DFT results

## TaTiNbMo$_3$ in P2/c, 2/2 SL
DFT (r2SCAN) results
ΔE$_f$: -0.09 eV/atom

## Cu$_2$Al$_3$ in P$\bar{3}$m1
rev-vdW-DF2 results
remark: doubtful: it includes the strain energy of another functional's geometry
ΔE$_f$: -0.15 eV/atom

## Sr$_4$Pt$_2$AuZn in P$\bar{6}$m2
PET-OMat-S (machine-learned potential) results
ΔE$_f$: -0.61 eV/atom

## Cd$_5$Y in Cmmm
PET-OMat-S (machine-learned potential) results
ΔE$_f$: -0.19 eV/atom

## TaCoNiAl in P3m1, 3/3 SL
DFT (PBEsol) results
ΔE$_f$: -0.47 eV/atom

## PtAg$_3$ in Pm$\bar{3}$m
DFT (PBEsol) results
ΔE$_f$: 0.01 eV/atom

## Ba$_2$AuAs in Fm$\bar{3}$m
SevenNet-0 (machine-learned potential) results
ΔE$_f$: -0.97 eV/atom

## Mn$_2$B in I4/mcm
DFT (PBEsol) results
ΔE$_f$: -0.49 eV/atom
observed: formation enthalpy -91.6 kJ/mol (tetragonal, 298 K)

## Fe3CoPdPt in P2/m, 2 + 2 superlattice
DFT (r2SCAN) results
remark: doubtful: it includes the strain energy of another functional's geometry
ΔE$_f$: -0.16 eV/atom

## Ni$_4$Si in Cmmm
DFT (r2SCAN) results
ΔE$_f$: -0.17 eV/atom

## ZrNb$_2$N in P4/nmm
DFT (r2SCAN) results
ΔE$_f$: -0.95 eV/atom

## Hf$_2$Zr$_2$C in P4mm, 2/2 SL
DFT (r2SCAN) results
ΔE$_f$: -0.32 eV/atom

## PtPdSi in P4/nmm
DFT (PBEsol) results
ΔE$_f$: -0.68 eV/atom

## HfZrZnN in C2/m, 2 + 2 superlattice
DFT (r2SCAN) results
ΔE$_f$: -1.12 eV/atom

## K$_2$TiCl$_5$ in P4/mmm
DFT (r2SCAN) results
ΔE$_f$: -2.07 eV/atom

## SrLiCuO$_2$ in Imma, 1/1 SL
DFT (r2SCAN) results
ΔE$_f$: -1.89 eV/atom